DFT results

* breaking of the Si-O bond of Si(OH)₂F-OH by the OH⁻ anion in aqueous medium, associative attack at 1 molar etchant, with 3 more water molecules included explicitly: ωB97M-V/SMD//B3LYP-D4 (remark: this method missed its lab check) Gibbs free energy of activation ΔG‡ at 25 °C for the greatest climb from the reactants or any previously reached minimum 49.6 kJ mol⁻¹, log10 of the Eyring rate constant per bond (s⁻¹) at 25 °C and 1 M etchant 4.1, base-10 logarithm of the second-order rate constant per bond in L/(mol·s) from the Eyring equation at 25 °C and infinite dilution 8.5
* a-GaZnO (Ga:Zn = 1:2), Zn atom (bonded to 4 O; 3.30 Å from the defect) at an O vacancy holding two H (charge +2; as one H on metal and a hydroxyl; the missing O was bonded to 1 Ga and 3 Zn; nearest metals Zn at 1.7 Å, Zn at 2.0 Å, Zn at 2.9 Å, Ga at 3.0 Å and Zn at 3.1 Å): DFT (r2SCAN) (remark: not checked against measurements; a learned potential made the glass; includes a lasting rearrangement of the glass; without the cell's charged background, about 0.2 eV higher per unit of positive charge; with the core hole its sign may differ) Zn 1s XPS binding energy shift (initial-state approximation) referenced to the mean of all Zn sites in the defect-free film -0.15 eV, initial-state ΔBE(Zn 1s) vs. the same atom without the defect 0.02 eV
* RuCl₂(CO)₃* + H* → RuCl(CO)₃* + HCl* step on the (0001) surface of Ru: harmonic transition-state theory on rev-vdW-DF2 (remark: this method missed its lab check on barriers; the path's real top is probably higher; only an estimate, as no saddle converged) base-10 logarithm of the per-site forward rate constant in s⁻¹ at 200 °C and unit coverages -5.7, base-10 logarithm of the per-site forward rate constant in s⁻¹ at 300 °C and unit coverages -2.4, base-10 logarithm of the per-site forward rate constant in s⁻¹ at 400 °C and unit coverages -0.1
* prereaction complex for gas-phase formation of SnF₂ and HCl from SnClF and HF by protonolysis, 2S+1 = 1: PBE0-D3(BJ)//ωB97X-D3(BJ) (remark: not checked against measurements) relative enthalpy at 298 K (vs. separated reactants) -35.2 kJ mol⁻¹
* polar Pca2_1 ZrO₂(001) slab between the (110) faces of two tungsten electrodes shorted together, 8 cation planes thick, bcc W strained to fit the film, abrupt single-domain model, polarization counted from cubic fluorite, with 1 O removed for each outermost cation at its top interface, polarized toward the top interface: TASK on r2SCAN+rVV10 geometries (remark: not checked against measurements) through-thickness electric field in the film (positive along P, negative against it) -6.0 MV/cm
* NbSi2 [P6222], dissolved Ir, rich limits set by the pure elements or spontaneous vacancies, ignoring other compounds: RPBE on r2SCAN geometries (remark: not checked against measurements) equilibrium interstitial diffusion activation energy Q in the Nb-rich limit, measured from its lowest-energy site 3.49 eV, equilibrium interstitial diffusion activation energy Q in the Si-rich limit, measured from its lowest-energy site 4.34 eV
* baddeleyite (zirconium(IV) oxide), cobalt-on-zirconium substitution, charge 0, spin 5/2, about C1 symmetry, nucleus: O with 1 Co at 2.07 Å and 3 Zr at 2.16 to 2.28 Å, 2.07 Å from the atom with the most spin: hybrid DFT (HSE06) ¹⁷O isotropic hyperfine coupling constant -9.19 MHz, uniaxial hyperfine constant b of the oxygen-17 nucleus (A∥ = a + 2b) -3.19 MHz, eQV_zz/h at the ¹⁷O nucleus -1.58 MHz, EFG asymmetry parameter η 0.39, Voronoi spin population of the atom 0.119 electrons, s-orbital spin population in the atom's PAW sphere 0.006 electrons
* reaction Ni(dmap)2* + H* → Ni(dmap)* + Hdmap* on Al-terminated Ni2Al3(10-11), Hdmap: 1-dimethylamino-2-propanol, dmap: 1-dimethylamino-2-propoxide: r2SCAN+rVV10//rev-vdW-DF2 (remark: the same calculation in rev-vdW-DF2 missed its lab check; the barrier may be far too high, as the path may not begin at the reactant's lowest pose; an earlier saddle may be higher) activation barrier with respect to the separately adsorbed reactants 2.07 eV
* H interstitial in amorphous In-Ga-Zn-O (In:Ga:Zn = 4:1:1), average of all samples: HISS + transition-state theory with r2SCAN prefactors (remark: a learned potential made the glass; the activation energy is too high, to judge by measurements) log10 of the defect diffusion coefficient in cm²/s for charge state +1 at 100 °C -20.8, log10 of the defect diffusion coefficient in cm²/s for charge state +1 at 200 °C -16.7, log10 of the defect diffusion coefficient in cm²/s for charge state +1 at 300 °C -14.0
* α-cristobalite SiO₂(101) surface with 4.9 single silanol groups per nm², band of the rock of CH3 bonded to C (mixed with the C-C stretch of CH3 bonded to C; the 3rd highest in wavenumber of 5 such; 4 modes per cell) at the reacting site after the step O-SiMe3* + [AlMe2(OiPr)]2 → O-Al2Me3(OiPr)2* + SiMe4 (earlier: SiMe3(NMe2) binds at O-H and loses NMe2 as HNMe2), 1.6 nm² supercell: rev-vdW-DF2 (remark: such values missed their lab check in r2SCAN+rVV10; the product may have lower forms) intensity-weighted mean harmonic frequency 909 1/cm
* anatase (titanium(IV) oxide), tin-on-titanium substitution, total magnetization (μB): 1 for q = +1, 0 for q = 0: hybrid DFT (HSE06) (remark: such barriers missed their lab check, and real ones can be far lower) height of the crossing point above the initial-state minimum in the configuration coordinate diagram, electron capture at q = +1 0.62 eV
* one Sc adatom on free-standing monolayer h-BN with a Stone-Wales defect: HSE06+rVV10 on r2SCAN+rVV10 geometries (remark: not checked against measurements; the highest hop lies on one face, not in the crossing) through-plane migration barrier across the sheet from the deepest site 3.82 eV
* gas-phase dissociation AsH(OiPr)2 → AsH(OiPr) + OiPr: r2SCAN-D4//ωB97X-D3(BJ) (remark: not checked against measurements) BDE at 0 K 2.94 eV
* dissociation of adsorbed SiH₃CH₃ into adsorbed CH₃ and SiH₃ on the Si-terminated (112) surface of tetragonal MoSi₂ carrying 19.4 Mo atoms per nm², 1.24 nm² surface supercell: optB88-vdW//rev-vdW-DF2 (remark: the same calculation in rev-vdW-DF2 missed its lab check on clean surfaces' barriers) transition-state energy relative to the gas-phase reactant -1.51 eV
* amorphous In-Zn oxide (In:Zn = 1:3), In atom (bonded to 4 O; to 5 O without the defect; 2.14 Å from the defect) at an O vacancy (charge 0; the missing O was bonded to 1 In and 3 Zn; nearest metals Zn at 1.5 Å, Zn at 1.5 Å, In at 2.1 Å, Zn at 2.5 Å and Zn at 3.0 Å): DFT (r2SCAN) (remark: not checked against measurements; a learned potential made the glass; it may ionize in a larger cell; with the core hole its sign may differ) In 1s XPS binding energy shift (initial-state approximation) referenced to the mean of all In sites in the defect-free film 0.08 eV, initial-state ΔBE(In 1s) vs. the same atom without the defect 0.42 eV
* hydroxylated rutile SnO₂ (110) surface (4.7 terminal OH/nm², 4.7 bridging OH/nm²) after Br substitution of 7.0 OH/nm², reaction OH(surface) + HBr(g) → Br(surface) + H2O(g), surface unit cell of 1.29 nm²: r2SCAN+rVV10 (remark: not checked against measurements; sensitive to the slab's thickness) mean energy change of the reaction on going from zero to this coverage -0.14 eV, ΔEr averaged over the coverage interval starting at 4.7 nm⁻² and ending at this coverage 0.14 eV